{"formula": "substitutional Ge_Si near the interface of SiO2 on a Si3N4 substrate", "case": "0.9 Å into the amorphous SiO2 from interface 2, at a site bonded to 1 N + 3 O", "xc": "HISS", "remark": "one site in one model; the same calculation in HSE06 missed its lab check", "E(0/-2) − EV, with EV of amorphous Si3N4 [eV]": 3.82}